Relaxed structures from a DFT study of the aqueous equilibrium [Zn(C2H6O7P2)(H2O)4] ⇌ [Zn(C2H5O7P2)(H2O)4]⁻ + H⁺; ligand, in any protonation state: 1-hydroxyethane-1,1-diphosphonate

They can include metastable forms and fragments. Learned potentials proposed many of the starting structures.

A dissolved species (2 C, 14 H, 11 O, 2 P and 1 Zn atoms, singlet), relaxed in B3LYP-D4 in a continuum of water:
30
pbc="F F F"
Zn -0.488 1.663 -0.123
O 1.3 0.578 -0.38
P 1.268 -0.771 -1.065
O 2.812 -1.17 -1.241
O 0.52 -0.857 -2.369
C 0.491 -2.027 0.068
C 1.51 -2.825 0.877
O -0.277 -2.941 -0.733
P -0.699 -1.148 1.193
O -1.46 -0.12 0.369
O -0.036 -0.631 2.437
O -1.707 -2.315 1.649
H 2.15 -3.408 0.199
H 2.145 -2.158 1.475
H 0.994 -3.519 1.557
O 0.02 2.005 1.941
O 0.471 3.521 -0.571
O -0.905 1.439 -2.218
O -2.363 2.691 0.096
H 2.97 -1.973 -1.766
H -0.507 -2.486 -1.564
H -2.108 -2.794 0.902
H 0.076 1.078 2.301
H 0.91 2.378 2.042
H 0.301 4.235 0.064
H 0.217 3.882 -1.436
H -0.478 0.579 -2.465
H -1.851 1.33 -2.4
H -2.291 3.567 0.508
H -2.985 2.197 0.655

A dissolved species with 12 outer waters (2 C, 38 H, 23 O, 2 P and 1 Zn atoms, singlet), relaxed in B3LYP-D4 in a continuum of water:
66
pbc="F F F"
Zn -0.72 0.584 -0.039
O 0.936 -0.761 0.04
P 0.865 -2.194 -0.474
O 2.299 -2.851 -0.43
O 0.229 -2.322 -1.845
C -0.161 -3.212 0.687
C 0.669 -4.057 1.651
O -0.999 -4.081 -0.09
P -1.283 -2.074 1.628
O -1.882 -1.074 0.651
O -0.616 -1.489 2.84
O -2.445 -3.042 2.166
H 1.261 -4.791 1.087
H 1.351 -3.428 2.237
H 0.007 -4.596 2.344
O -0.346 1.094 2.025
O 0.575 2.125 -0.703
O -1.1 0.01 -2.068
O -2.431 1.833 -0.009
H 3.003 -2.338 -0.966
H -1.091 -3.694 -0.979
H -2.929 -3.508 1.462
H -0.468 0.241 2.508
H 0.606 1.346 2.161
H 0.683 2.908 -0.112
H 0.319 2.453 -1.591
H -0.704 -0.893 -2.151
H -2.071 -0.067 -2.286
H -2.672 2.261 -0.866
H -2.316 2.555 0.646
O 3.217 0.64 0.013
H 3.074 1.406 -0.564
H 2.355 0.147 -0.008
O 2.016 -0.881 3.528
H 2.013 0.082 3.393
H 1.125 -1.173 3.23
O -0.466 2.356 -3.258
H -0.039 2.405 -4.126
H -0.594 1.398 -3.058
O -4.464 -0.905 -0.156
H -4.829 -1.801 -0.209
H -3.543 -1.021 0.186
O 0.891 4.109 1.159
H -0.012 4.116 1.553
H 1.1 5.028 0.935
O -1.617 3.475 2.089
H -2.126 3.786 2.853
H -1.242 2.597 2.34
O 3.956 -1.404 -1.804
H 3.339 -1.203 -2.55
H 3.906 -0.61 -1.227
O -3.721 0.051 -2.629
H -3.742 1.029 -2.601
H -4.089 -0.252 -1.763
O 1.935 -1.052 -3.671
H 1.628 -0.133 -3.705
H 1.274 -1.511 -3.103
O -3.059 2.801 -2.481
H -3.447 3.677 -2.624
H -2.169 2.815 -2.905
O 2.219 1.922 2.339
H 2.683 1.512 1.576
H 1.946 2.808 2.017
O 4.291 -1.291 1.957
H 4.152 -0.631 1.256
H 3.469 -1.232 2.494
